Relaxed structures from a DFT study of Zn on Hf's site near the interface of amorphous HfO2 on amorphous In3GaZn2O8

They can include metastable forms and reference structures, such as a clean host or a free molecule. Learned potentials proposed many of the starting structures, and made any amorphous part.

A periodic cell (Ga20Hf79In60O320Zn41, charge +1, net moment 1 μB), relaxed in HSE06:
520
Lattice="11 11 0 -11 11 0 0 0 26.6804" pbc="T T T"
O 4.354 5.768 0.298
In 1.726 9.228 0.266
O 4.357 16.801 0.345
In 1.725 20.245 0.264
O -5.925 11.019 0.506
O 5.048 11.023 0.53
O -7.514 8.299 0.724
O 3.494 8.277 0.702
Ga 0.825 15.076 0.748
Ga 0.83 4.069 0.755
O -0.495 5.384 0.918
In -1.369 12.828 0.936
O -0.493 16.397 0.906
In -1.353 1.808 0.959
O 0.423 7.767 1.111
Zn -5.907 12.875 1.098
Zn 5.062 12.875 1.119
O 0.408 18.782 1.1
O -3.956 5.303 1.432
Zn -4.094 7.382 1.422
Zn 6.897 7.39 1.412
O -3.958 16.299 1.395
O -3.57 9.703 1.478
O 7.441 9.669 1.456
O -2.149 18.347 1.515
O -2.141 7.362 1.568
In -1.393 9.406 1.79
In -1.386 20.39 1.786
O 0.612 2.577 1.916
O 0.696 10.203 1.892
In -9.079 11.939 1.916
In 1.895 11.938 1.923
O 0.594 13.585 1.896
O 0.703 21.213 1.894
O 1.948 5.062 1.955
In -6.129 9.525 1.957
In 4.844 9.517 1.959
O 1.935 16.069 1.966
In 3.668 6.52 2.08
In 3.66 17.538 2.119
Zn 7.216 11.403 2.305
In -2.103 16.284 2.345
In -2.094 5.267 2.362
Ga 0.742 6.453 2.405
Zn -3.776 11.412 2.37
O -7.421 13.146 2.433
O 3.551 13.151 2.439
Zn -5.057 15.134 2.422
Zn 5.932 15.13 2.433
Ga 0.731 17.467 2.396
O -1.756 11.426 2.475
O 9.236 11.402 2.487
O -4.538 13.289 2.503
O 6.449 13.28 2.516
O 5.384 7.623 2.747
O -1.817 3.203 2.78
O -5.614 7.631 2.765
O -1.819 14.227 2.767
O -7.884 10.411 2.918
O 3.105 10.406 2.917
Zn 3.031 3.818 3.258
O 2.132 7.36 3.253
Zn 3.021 14.822 3.275
O 2.109 18.372 3.264
O 4.613 5.039 3.425
O 4.605 16.04 3.444
O 5.761 10.699 3.55
O -5.244 10.704 3.575
O -0.517 16.994 3.648
O -0.505 5.988 3.657
In 1.521 9.245 3.687
In 1.527 20.265 3.699
Zn 4.198 11.84 3.848
O -0.757 9.107 3.882
Zn -6.807 11.842 3.866
O -0.755 20.092 3.883
In 0.008 3.324 4.015
Zn 7.766 13.441 3.974
Zn -3.222 13.472 3.965
In 0 14.357 4.001
O -3.103 5.631 4.249
O -3.113 16.634 4.236
O 0.649 1.261 4.338
O 0.65 12.292 4.306
In -1.067 11.126 4.515
In 9.926 11.105 4.537
O 1.853 3.992 4.742
In -5.246 6.582 4.671
In 5.753 6.581 4.658
In -1.78 7.396 4.666
In -1.775 18.392 4.695
O 1.842 15 4.761
O -3.738 8.101 4.885
O 7.265 8.099 4.875
O -3.005 11.689 4.923
O 7.994 11.672 4.947
In -4.383 9.937 5.347
In 6.609 9.935 5.331
O -7.547 12.292 5.536
O 3.452 12.314 5.508
O -1.199 3.664 5.647
O -1.217 14.67 5.637
O 3.814 6.898 5.673
O 1.822 9.291 5.736
O -3.948 14.108 5.675
O 7.063 14.097 5.689
O 3.807 17.911 5.687
O -9.17 9.32 5.754
Ga -2.91 4.653 5.857
Ga -2.921 15.667 5.854
In 2.59 5.247 6.215
In 1.507 12.111 6.248
In 2.59 16.255 6.237
O 4.714 9.706 6.324
In -9.487 12.059 6.282
O -4.687 5.519 6.361
O -6.265 9.7 6.364
O -4.688 16.523 6.356
Ga -7.67 8.473 6.532
Ga 3.326 8.461 6.508
O -0.375 11.022 6.524
O -1.115 7.904 6.55
O 10.621 10.99 6.556
O -1.104 18.897 6.58
Ga -6.744 11.401 6.947
Ga 4.239 11.404 6.915
In -3.374 12.445 6.922
In 7.614 12.419 6.949
Zn -5.496 14.6 6.884
Zn 5.504 14.599 6.889
Zn 0.291 9.161 6.966
Zn 0.309 20.143 7.008
O -3.551 10.384 7.214
O 7.419 10.354 7.214
O -5.428 12.575 7.416
O 5.556 12.569 7.398
O 3.826 4.255 7.497
O -2.191 5.285 7.461
O 1.014 5.471 7.489
O 3.835 15.273 7.514
O -2.194 16.299 7.457
O 0.993 16.492 7.487
In -0.435 3.935 7.67
In -0.454 14.953 7.666
O 0.832 2.205 7.937
Ga -1.856 7.017 7.937
O 2.712 11.282 7.908
O 0.819 13.233 7.915
O -8.26 11.261 7.954
Ga -1.851 18.021 7.975
O -1.935 2.281 8.085
O -1.95 13.301 8.093
Zn -4.645 6.059 8.179
O 2.792 8.097 8.239
Zn -4.639 17.047 8.179
O 2.774 19.113 8.258
In 10.279 11.542 8.596
In -0.721 11.57 8.567
O -3.461 7.553 8.743
O 7.535 7.538 8.766
O -4.677 15.079 8.824
O 6.337 15.083 8.823
O 0.451 9.758 8.855
O 0.462 20.73 8.907
Zn 1.461 6.698 8.969
Zn 1.447 17.713 8.972
In -3.951 9.649 9.094
In 7.018 9.656 9.1
O -0.595 6.987 9.281
Zn 2.145 12.922 9.324
O -0.603 17.987 9.341
Zn -5.56 12.341 9.425
Zn 5.425 12.315 9.413
Zn -8.883 12.909 9.376
In 4.288 4.458 9.541
In 2.598 9.773 9.514
In -8.407 9.769 9.569
O -5.902 10.408 9.603
O 4.99 10.386 9.568
In 4.323 15.473 9.568
O 7.29 12.208 9.739
In -2.991 3.327 9.761
O -0.979 4.198 9.797
O -5.734 6.448 9.839
O 5.252 6.411 9.832
O -1.973 10.044 9.761
O 9.025 9.994 9.772
O -3.707 12.296 9.832
In -3.009 14.349 9.805
O -1.005 15.229 9.812
O -7.022 13.446 9.906
O 3.989 13.451 9.866
Ga -0.51 8.781 10.244
O 2.662 16.686 10.213
O 2.645 5.643 10.261
Ga -0.516 19.767 10.31
O -0.6 12.17 10.531
O -0.591 1.144 10.553
O 1.293 8.035 10.696
O 2.316 11.437 10.731
Ga -1.212 5.866 10.77
O -8.713 11.437 10.769
Ga -1.238 16.866 10.838
O 1.299 19.015 10.793
In 6.978 7.05 10.994
In -4.012 7.053 10.996
In 3.765 7.167 11.133
O 1.651 13.972 11.106
O 1.636 2.957 11.197
O -3.006 5.258 11.175
O -4.264 9.109 11.24
O 6.601 9.062 11.16
O -3.043 16.244 11.199
In 3.755 18.203 11.163
O -1.834 7.634 11.299
In 8.504 11.539 11.284
In -2.479 11.558 11.305
O -1.86 18.611 11.383
O 3.545 9.131 11.531
O -7.371 9.181 11.499
Ga 5.125 10.139 11.526
In -0.385 13.996 11.535
In -0.403 2.989 11.583
Ga -5.782 10.147 11.564
O -2.504 2.682 11.781
Zn 0.77 11.367 11.832
Zn -10.263 11.308 11.888
In -7.464 12.909 11.934
In 3.552 12.943 11.899
O -2.477 13.716 11.88
O 4.095 15.1 12.027
In 2.056 15.792 12.023
O 4.025 4.05 12.148
In 2.015 4.774 12.12
O -0.227 9.691 12.101
O -0.141 5.206 12.171
O 5.415 11.902 12.205
O -0.162 16.113 12.233
O -0.247 20.622 12.184
O -5.544 11.927 12.274
O 5.376 6.719 12.56
O -5.59 6.77 12.557
In 1.291 8.316 12.761
Zn -2.988 4.194 12.911
In 1.163 19.146 12.887
Zn -3.029 15.255 12.957
In -1.898 8.715 13.06
O 8.032 10.675 13.061
O -0.138 12.533 13.149
O 2.649 17.595 13.13
O -0.186 1.484 13.165
O 2.56 6.617 13.171
O -2.782 10.722 13.194
In -1.9 19.706 13.177
Ga 4.94 5.079 13.322
Ga 4.948 16.116 13.272
O 2.611 12.056 13.546
O 5.135 9.902 13.65
O -8.39 11.991 13.573
O -5.758 9.915 13.684
O -0.323 7.47 13.847
O 6.365 15.13 13.837
Zn 5.752 8.094 13.946
O 1.516 14.93 13.85
O -4.657 15.088 13.941
O 1.227 3.926 13.975
Zn -5.148 8.087 13.987
O -0.4 18.262 13.964
O -3.295 7.737 14.118
O 7.597 7.843 14.158
Hf 6.334 11.442 14.189
Hf -4.65 11.553 14.239
Zn -7.641 10.318 14.27
Zn 3.325 10.402 14.316
O -1.824 4.582 14.42
Hf -0.053 5.564 14.37
Zn -1.281 11.552 14.424
Hf -0.033 16.207 14.41
O 2.133 8.833 14.645
O -2.08 16.012 14.551
Hf 1.167 2.018 14.685
Zn 9.759 11.715 14.698
Hf 1.198 13.075 14.686
O 2.184 19.738 14.658
O 4.204 5.334 15.014
O 4.264 16.299 15.009
O 5.189 12.958 15.12
O -5.855 12.936 15.198
Hf 3.062 7.054 15.337
O -2.881 12.137 15.318
O -0.375 14.263 15.296
Hf 3.088 17.979 15.346
O -10.52 10.936 15.397
O 8.034 11.509 15.397
O 0.37 11.152 15.457
Zn -3.023 17.538 15.451
Zn -2.741 6.714 15.59
O -0.578 2.427 15.656
O -6.16 7.993 15.665
O 4.81 8.035 15.672
O 1.446 5.946 15.821
Zn -2.148 14.377 15.849
Hf 5.786 14.918 15.799
O 1.304 16.989 15.826
Hf -5.35 14.967 15.914
O 5.81 10.79 16.146
O -1.02 5.955 16.25
O -4.922 10.769 16.155
O -7.82 10.618 16.251
O 3.057 10.74 16.269
O -8.582 13.271 16.264
O 2.441 13.363 16.259
Hf -1.743 3.862 16.44
O -4.103 5.487 16.409
O 7.456 13.854 16.42
O -4.399 16.623 16.503
Hf -9.643 9.722 16.657
Hf 1.295 9.794 16.67
O -3.759 14.01 16.761
Hf -6.743 12.151 16.888
Hf 4.301 12.214 16.852
O 7.558 8.011 17.043
O -3.373 7.966 17.067
O -1.437 16.995 17.082
Hf -5.199 8.949 17.186
Hf 5.763 9.029 17.162
O 2.421 7.899 17.262
Hf -3.255 12.035 17.338
Hf 7.779 11.958 17.328
O 2.533 18.787 17.272
O -0.168 19.272 17.349
O -0.247 8.332 17.363
O -6.598 14.496 17.424
O 4.554 14.458 17.363
O 0.157 4.123 17.582
Hf 0.607 6.439 17.639
O -1.583 10.74 17.63
O 9.465 10.695 17.65
O 0.392 15.271 17.704
O -2.074 16.126 17.816
Hf 0.843 17.461 17.809
Hf 2.066 3.335 17.91
Hf 2.175 14.394 17.931
O -1.743 2.098 18.227
O -2.355 4.678 18.214
Hf -1.996 8.862 18.35
O -5.124 12.276 18.309
O 5.933 12.319 18.303
O -1.734 13.126 18.253
Hf -1.953 19.806 18.27
Hf -3.909 6.038 18.365
O -9.707 10.683 18.447
Hf -4.167 17.246 18.385
O -5.665 7.417 18.453
O 5.239 7.479 18.454
O -6.503 9.923 18.505
O 4.457 9.972 18.513
O 7.2 10.078 18.508
O 1.268 10.694 18.465
O -3.795 10.055 18.554
O 2.154 5.233 18.705
O -7.656 12.834 18.686
O 3.394 12.875 18.703
O 2.374 16.272 18.82
O 0.911 2.157 19.127
O 0.935 13.175 19.096
Hf -0.501 0.578 19.204
Hf -0.527 11.605 19.21
Hf -0.763 14.691 19.323
O -4.969 15.787 19.297
O 5.991 15.814 19.334
Hf -0.925 3.696 19.426
Hf -7.332 8.158 19.424
Hf 3.53 8.24 19.405
Hf -5.782 13.992 19.448
O -0.32 5.896 19.506
O -2.64 7.221 19.504
Hf 5.247 14.01 19.475
O -0.257 16.912 19.535
O -2.676 18.205 19.458
O 1.535 18.707 19.71
O 1.467 7.773 19.765
O -0.966 20.467 19.946
O -0.998 9.555 19.987
Hf -5.092 10.731 20.046
Hf 5.897 10.732 20.034
Hf -8.513 11.677 20.116
Hf 2.49 11.719 20.11
O -2.313 15.512 20.433
O -4.174 13.413 20.46
O 6.831 13.432 20.519
Hf 1.524 5.812 20.627
O 3.618 6.621 20.636
O -1.16 1.957 20.685
O -2.281 4.506 20.724
O -8.29 9.713 20.735
O -6.49 12.063 20.735
O 4.516 12.065 20.749
O -1.146 13.001 20.675
Hf 1.581 16.794 20.711
O 2.693 9.755 20.75
O 3.653 17.66 20.785
O -5.923 9.066 20.904
O 5.045 9.072 20.886
O 0.489 4.016 21.035
O -10.377 11.186 20.992
O 0.622 11.226 20.997
O 0.512 15.009 21.011
Hf -1.697 6.348 21.143
O -6.731 14.71 21.111
Hf -1.683 17.311 21.066
Hf 0.679 9.116 21.209
O 4.308 14.717 21.177
Hf 0.696 20.076 21.178
O 7.319 10.623 21.386
O -3.688 10.66 21.419
O -8.703 12.932 21.732
O 2.297 12.95 21.735
O 0.103 6.996 21.887
Hf -3.416 14.492 21.891
O 0.126 17.983 21.873
Hf 7.508 14.488 22.001
Hf 0.312 2.166 22.076
O -2.953 7.611 22.11
Hf 0.298 13.154 22.091
O -2.909 18.588 22.07
Hf 4.401 5.509 22.196
O -4.568 16.191 22.313
Hf 4.426 16.501 22.293
O -4.567 5.21 22.405
O 2.272 5.655 22.518
Hf -7.091 9.137 22.603
Hf 3.907 9.146 22.6
Hf -6.828 13.166 22.641
O 2.276 16.616 22.593
Hf -2.789 9.525 22.675
Hf 8.224 9.502 22.65
Hf 4.158 13.157 22.673
O 1.966 8.576 22.818
O -0.771 9.412 22.798
O 1.971 19.567 22.813
O -0.757 20.406 22.777
O -2.12 16.264 22.922
O -2.128 5.359 23.078
O -6.808 11.043 23.112
O 4.206 11.041 23.124
O 4.82 7.369 23.236
O -4.761 13.384 23.169
O -2.053 13.598 23.22
O -2.084 2.611 23.269
O -6.162 7.395 23.304
O 6.207 13.357 23.258
O 4.067 4.067 23.609
O 0.601 0.69 23.712
O 0.594 11.689 23.717
O 4.062 15.048 23.678
Hf -3.715 17.553 23.736
O 0.431 3.262 23.817
Hf -3.717 6.592 23.818
Hf 1.357 6.874 23.816
O 0.446 14.268 23.812
Hf 1.371 17.886 23.844
O 7.294 8.611 24.237
O -2.368 10.915 24.24
O 8.625 10.893 24.234
O -3.696 8.652 24.284
Hf -1.277 15.234 24.525
Hf -1.274 4.223 24.558
Hf -3.447 12.709 24.604
O 3.213 12.818 24.571
O -7.769 12.856 24.558
Hf -0.479 10.258 24.7
Hf 7.555 12.69 24.663
Hf -0.474 21.252 24.675
O -7.243 9.216 24.848
O 3.776 9.194 24.831
O -0.05 5.917 24.913
O -4.856 11.217 24.906
O 6.148 11.189 24.94
O -0.039 16.909 24.894
O -5.229 5.812 25.015
O 5.793 5.811 24.97
O 2.831 6.311 25.022
O 2.83 17.334 25.067
O 0.595 8.513 25.238
Hf 1.175 12.918 25.25
O 0.604 19.512 25.235
Hf 1.174 1.908 25.252
Hf -6.86 11.135 25.253
Hf 4.136 11.112 25.269
O -2.975 14.517 25.403
O -2.513 17.19 25.361
O -2.964 3.503 25.465
O -2.564 6.235 25.487
Hf 3.843 4.331 25.58
Hf -6.484 7.417 25.605
Hf 4.522 7.385 25.568
Hf 3.855 15.362 25.639
Hf -3.698 9.936 26.086
Hf 7.314 9.885 26.061
O -0.136 0.564 26.183
O -0.404 3.113 26.21
O -1.694 9.167 26.226
O -0.138 11.587 26.19
O -0.42 14.139 26.186
O -1.69 20.14 26.193
O 2.158 3.521 26.271
Zn -4.226 4.678 26.31
O 2.162 14.522 26.28
Zn -4.249 15.661 26.28
Hf -0.963 18.11 26.345
Hf -0.962 7.117 26.369
O -5.739 14.192 26.396
O 5.261 14.213 26.448
O 6.064 8.301 26.54
O -8.606 11.305 26.498
O 2.386 11.276 26.503
O -4.937 8.324 26.573
O -3.034 11.99 26.581
O 7.976 11.956 26.612
